Computed values

- rhombohedral TiTaC2(11-20) slab [R-3m], film thickness 4.6 Å: PBEsol mean distance to the nearest neighbour 2.129 Å, distance between the film's outermost nuclei 3.119 Å, shortest distance between two atoms 2.075 Å
- ZrSiO4 [I41/amd], (110) surface, 9.3 Å film: LDA mean distance to the nearest neighbour 1.712 Å, distance between the film's outermost nuclei 8.824 Å, shortest distance between two atoms 1.618 Å
- AlBN2, isolated sheet: PBE mean distance to the nearest neighbour 1.540 Å, height between the outermost atoms 0.000 Å, mean distance from B to its 3 nearest neighbours 1.513 Å, mean distance from Al to its 3 nearest neighbours 1.769 Å
- 2H-tin(IV) sulfide [P-3m1], isolated sheet, 2-layer slab: PBE+D3(BJ) mean distance to the nearest neighbour 2.580 Å, height between the outermost atoms 8.793 Å, mean spacing of the layers 5.831 Å
- rhombohedral IrCo(11-20) slab [R-3m], film thickness 6.7 Å: PBE (remark: not the ground state) mean distance to the nearest neighbour 2.507 Å, distance between the film's outermost nuclei 5.118 Å, shortest distance between two atoms 2.472 Å
- monoclinic Na2ZnHfO4(010) slab [C2/m], film thickness 6.3 Å: r²SCAN mean distance to the nearest neighbour 2.062 Å, distance between the film's outermost nuclei 5.040 Å, shortest distance between two atoms 1.942 Å
- MnP-type nickel monogermanide(100) slab, film thickness 8.0 Å: PBEsol mean distance to the nearest neighbour 2.346 Å, distance between the film's outermost nuclei 7.178 Å, shortest distance between two atoms 2.309 Å
- orthorhombic HfSnO4(010) slab [Cmmm], film thickness 3.5 Å: PBE mean distance to the nearest neighbour 2.055 Å, distance between the film's outermost nuclei 2.612 Å, shortest distance between two atoms 2.035 Å
- tetragonal SrPdZnSi2(100) slab [I-4m2], film thickness 4.3 Å: PBE mean distance to the nearest neighbour 2.530 Å, distance between the film's outermost nuclei 3.018 Å, shortest distance between two atoms 2.346 Å
- niobium metal(111) slab, film thickness 6.6 Å: LDA mean distance to the nearest neighbour 2.638 Å, distance between the film's outermost nuclei 4.958 Å, shortest distance between two atoms 2.479 Å
- tetragonal Sr2HfTiO6(100) slab [I4/m], film thickness 5.7 Å: PBE mean distance to the nearest neighbour 2.026 Å, distance between the film's outermost nuclei 4.790 Å, shortest distance between two atoms 1.776 Å
- rhombohedral Hg2PBr(11-20) slab [R3m], film thickness 8.7 Å: PBE mean distance to the nearest neighbour 2.488 Å, distance between the film's outermost nuclei 7.306 Å, shortest distance between two atoms 2.398 Å